Calculated properties

Crystal & Symmetry & System & Functional & Remark & Ionization energy [eV] \\
\hline
MgZnO2 & Pna21 & (100) surface, 5.7 Å film & PBEsol & - & 5.74 \\
Cd3S2Se & No. 9 & (010) surface, film 3.6 angstroms in thickness & BLYP+D3 & - & 5.41 \\
KPrTe2 & No. 166 & (11-20) surface, film 4.6 angstroms in thickness & HSEsol & doubtful: this k-mesh is coarse for a metal & 5.47 \\
Li2S & P63/mmc & (11-20) surface, 7.8 Å film & PBEsol & - & 5.04 \\
Br5InNa4 & - & (100)-oriented film, film thickness ~14 Å, {310}-oriented with respect to the parent cubic axes & r2SCAN & - & 4.14 \\
BaGeZn & - & (11-20)-oriented film, ca. 9 Å thick & r2SCAN & - & 3.02 \\
Pt3Se4Te2 & No. 8 & nanosheet, 2L & HSE06+D3(BJ) & doubtful & 4.46 \\
RbFeS2 & C2/c & (001) surface, 9.5 Å film & r2SCAN & - & 4.78 \\
Bi2Cl9Cs3 & No. 150 & (0001) surface, film 9.4 angstroms in thickness & r2SCAN & - & 6.56 \\
As4Ga2In3Sb & No. 8 & (010) surface, film 4.2 angstroms in thickness & r2SCAN & - & 5.30 \\
ClSbSe & - & nanosheet & HISS & - & 6.66 \\
MgBeSn2As4 & I-4 & (100) surface, 8.7 Å film & r2SCAN & - & 4.69 \\
Cd2Te3Zn & No. 9 & (010) surface, film 13.5 angstroms in thickness & HSE06 & - & 5.76 \\
Gd2O2Te & No. 139 & (101) surface, film 3.7 angstroms in thickness & PBEsol & - & 3.47 \\
matlockite-type BaFI & P4/nmm & (100) surface, 11.5 Å film & PBEsol & - & 5.15 \\
alpha-La2O6W & - & (010) surface, film 8.8 angstroms in thickness & TASK & - & 6.48 \\